Computed values

| crystal | space group | functional | remark | formation energy referenced to the Fm-3m phases of SnSe and CaSe [meV atom⁻¹] |
|---|---|---|---|---|
| CaSn3Se4 | Pm-3m, #221 | BEEF-vdW | doubtful | 8.967 |